Within rSCAN, magnesium mercury zinc selenide (Mg3Hg2ZnSe6) (P3m1) is found to have a calculated minimum direct band gap of 0.899 eV.